First-principles data

- Cr2PdTe4 (I4_1/amd), substitutional lead on the chromium site, 1 of 8 replaced: PET-OMat-S (machine-learned potential) substitution energy 0.48 eV
- NbNiRu2 (P4/mmm), substitutional hafnium on the niobium site, 1 of 8 replaced: PET-OMAD-S (machine-learned potential) substitution energy -0.46 eV
- hexagonal delafossite CuO2Sc, substitutional germanium on the oxygen site, 1 of 16 replaced: HSE06 (remark: doubtful: it includes the strain energy of another functional's geometry) substitution energy 7.89 eV
- Al6InSb7 (R3m), substitutional mercury on the indium site, 1 of 4 replaced: PET-OMat-S (machine-learned potential) substitution energy 0.59 eV
- CrV3 (P4/mmm), substitutional iron on the chromium site, 1 of 8 replaced: MS-B86bl (remark: doubtful: it includes the strain energy of another functional's geometry) substitution energy -0.81 eV
- Al3Ga3N7Sc (Cm), substitutional cadmium on the aluminum site (site 2 of 3), 1 of 9 replaced: HSE06 substitution energy 6.04 eV
- Al3AsInSb3 (Amm2), substitutional germanium on the aluminum site (next to 1 As and 3 Sb), 1 of 12 replaced: HSE06 (remark: doubtful: it includes the strain energy of another functional's geometry) substitution energy 1.62 eV
- Ga4Al3N5P2 (Cm), Si substituting for Ga (site 3 of 4), 1 in 8: optB86b-vdW (remark: doubtful: it includes the strain energy of another functional's geometry) substitution energy 0.07 eV
- Sc2Te3 (P-1), substitutional arsenic on the tellurium site (4-fold site), 1 of 18 replaced: PBEsol substitution energy 1.02 eV
- Au2Nb (P6/mmm), substitutional nickel on the gold site, 1 of 18 replaced: r2SCAN+rVV10 substitution energy -0.16 eV
- Ag2GeSeTe2 (Cm), substitutional lead on the germanium site, 1 of 6 replaced: r2SCAN substitution energy 0.04 eV
- AlAsIn4Sb4 (P1), substitutional lead on the indium site (site 4 of 4), 1 of 12 replaced: r2SCAN (remark: doubtful) substitution energy 1.05 eV
- AlB2-type B2Sc, substitutional potassium on the scandium site, 1 of 8 replaced: LDA (remark: doubtful: it includes the strain energy of another functional's geometry) substitution energy 7.23 eV
- GaIn2N4Sc (R3m), substitutional silicon on the indium site (site 2 of 2), 1 of 8 replaced: PBEsol (remark: doubtful) substitution energy -0.45 eV
- Cd5MgTe6 (P2), substitutional bismuth on the cadmium site (site 3 of 3), 1 of 10 replaced: mBEEF (remark: doubtful: it includes the strain energy of another functional's geometry) substitution energy 2.18 eV
- Al7As4GaSb4 (R3m), substitutional sulfur on the antimony site (site 2 of 4), 1 of 12 replaced: PET-OMAD-S (machine-learned potential) substitution energy -0.79 eV
- N6Nb5Zr (P-6m2), substitutional carbon on the nitrogen site (site 1 of 3), 1 of 24 replaced: SevenNet-0 (machine-learned potential) substitution energy 1.11 eV
- γ-O5Ti3, substitutional ruthenium on the titanium site (site 2 of 2), 1 of 12 replaced: GAM (remark: doubtful: it includes the strain energy of another functional's geometry) substitution energy 4.01 eV
- CuLaSe2 (P2_1/c), substitutional antimony on the selenium site (3-fold site), 1 of 16 replaced: vdW-DF3-opt2 (remark: doubtful: it includes the strain energy of another functional's geometry) substitution energy 1.98 eV
- CaN2Si (Pna2_1), substitutional carbon on the nitrogen site (site 1 of 2), 1 of 16 replaced: PBEsol substitution energy 4.28 eV
- Br3InK (P-3), substitutional strontium on the potassium site (9-fold site), 1 of 8 replaced: LDA (remark: doubtful: it includes the strain energy of another functional's geometry) substitution energy -0.91 eV
- CdN2Si (I-42d), substitutional boron on the silicon site, 1 of 8 replaced: mBEEF (remark: doubtful: it includes the strain energy of another functional's geometry) substitution energy 3.72 eV
- Ge6S3SnTe4 (Cm), substitutional nitrogen on the sulfur site (next to 3 Ge), 1 of 6 replaced: HSE06 (remark: doubtful: it includes the strain energy of another functional's geometry) substitution energy 1.92 eV
- SbSe (P-3m1), Cl substituting for Se (site 3 of 3), 1 in 24: rVV10 substitution energy -0.37 eV